Simulation summary

Task: estimate the r2SCAN+rVV10 result for the reaction Ru(tmm)(CO)3 → Ru(tmm)(CO)2* + CO* (Ru(tmm)(CO)3 = tricarbonyl(trimethylenemethane)ruthenium) at a full inhibitor layer of acetylacetone (enol) (bound by Hacac → C5H7O2* + ½ H2; 2.7 per nm²), less one molecule per cell, on pristine Cu(111) (1.48 nm² periodic slab model) (remark: not checked against measurements; an unconfirmed saddle; the inhibitors move aside, over an unknown barrier).
Answer: inhibitor-induced shift in transition-state energy (inhibited minus uninhibited surface, each at its best site) 0.01 eV

Task: estimate the r2SCAN+rVV10 result for tetrakis(dimethylamido)hafnium adsorbed on a full inhibitor layer of octylphosphonic acid (bound by OctPO3H2 → PC8H18O3* + ½ H2; 5.7 per nm²) on pristine Ru(0001) (1.57 nm² periodic slab model) (remark: not checked against measurements).
Answer: molecular E_ads, negative for exothermic adsorption -0.57 eV

Task: estimate the r2SCAN+rVV10 result for the reaction [C6H6N]* + ZnEt2 → Et* + [C6H6N]ZnEt (ZnEt2 = diethylzinc) at a full inhibitor layer of aniline (bound by aniline + OH* → C6H6N* + H2O; 4.5 per nm²) on amorphous Al₂O₃ with 7.2×10¹⁴ OH/cm² (1.11 nm² periodic slab model) (remark: not checked against measurements; a higher saddle may lie on the way; one patch of a glass that a learned potential made; the slab has a lower form).
Answer: energy of the transition state with respect to the separated reactants 2.03 eV and activation energy from the adsorbed state 2.53 eV

Q: What does transition-state theory on rev-vdW-DF2//r2SCAN+rVV10 give for the reaction Si-H* + Ru(PhEt)(Et-chd) → Si-Ru(Et-chd)(PhEt·H)* (Ru(PhEt)(Et-chd) = (1-ethyl-1,4-cyclohexadiene)(ethylbenzene)ruthenium) on α-cristobalite SiO2(101) with 4.9 Si-H per nm² (1.63 nm² cell, gas at 10 Pa) (remark: this method missed its lab check on sticking probabilities; a lower path may exist; the path runs on past a lower product; the product can fall back, so it assumes a further step that takes 1 s; with estimated vibrations)?
A: The lg(r_net / s⁻¹) per site, competing pathways excluded, T = 150 °C is -21.5, the lg(r_net / s⁻¹) per site, competing pathways excluded, T = 250 °C is -20.0, the lg(r_net / s⁻¹) per site, competing pathways excluded, T = 350 °C is -18.9 and the lg(r_net / s⁻¹) per site, competing pathways excluded, T = 450 °C is -18.2.

Task: estimate the transition-state theory on rev-vdW-DF2//r2SCAN+rVV10 result for the reaction O-H* + HfCl4 → O-HfCl3* + HCl at a full inhibitor layer of butanoic acid (bound by nPrCOOH + OH* → C4H7O2* + H2O; 5.0 per nm²) on amorphous HfO2 with 6.7 OH per nm² (1.19 nm² cell, gas at 10 Pa) (remark: not checked against measurements; a lower path may exist; from a constrained structure, not a true saddle; one patch of a glass that a learned potential made; the final products' energy is unknown; with estimated vibrations).
Answer: lg(r_net / s⁻¹) per site, competing pathways excluded, T = 150 °C -36.5, lg(r_net / s⁻¹) per site, competing pathways excluded, T = 250 °C -29.7 and lg(r_net / s⁻¹) per site, competing pathways excluded, T = 350 °C -25.1

Task: estimate the HSE06-D3(BJ)//r2SCAN+rVV10 result for the reaction Ru(EtCp)* + H2 → RuH* + EtCpH on amorphous MoO3 with 4.1 OH per nm² (a model of molybdenum's native oxide), carrying the product of O-H* + Ru(EtCp)(dmpd) → O-Ru(EtCp)* + Hdmpd (1.46 nm² periodic slab model) (remark: not checked against measurements; one patch of a glass that a learned potential made; the precursor's own reaction is doubtful).
Answer: ΔE_r for non-interacting reactants going to non-interacting products 2.73 eV

Task: estimate the transition-state theory on r2SCAN+rVV10 result for the reaction MoCl5 → MoCl4* + Cl* at a full inhibitor layer of phenol (bound by phenol → C6H5O* + ½ H2; 5.6 per nm²) on bare TiN(100) slab (surface cell area 1.78 nm², p = 10 Pa) (remark: not checked against measurements; from a constrained structure, not a true saddle; the top may be a constrained point on the way into the layer; with estimated vibrations).
Answer: log10 of the reactive uptake coefficient at 400 °C -33.0

Q: What does HSE06-D3(BJ)//r2SCAN+rVV10 give for the reaction F* + Hf(MeCp)2Me(OMe) → OMe* + Hf(MeCp)2MeF (Hf(MeCp)2Me(OMe) = methoxo(methyl)bis(methylcyclopentadienyl)hafnium) on amorphous Si₃N₄ bearing 4.3 fluorine atoms and 4.3 NH groups per square nanometer (1.16 nm² periodic slab model) (remark: not checked against measurements; its edge-sharing tetrahedra may be unusually reactive; one patch of a glass that a learned potential made; the slab has a lower form)?
A: The E(adsorbed products) − E(separated reactants) is -1.33 eV, the ΔE_r for non-interacting reactants going to non-interacting products is -0.30 eV and the gaseous product desorption energy is 1.03 eV.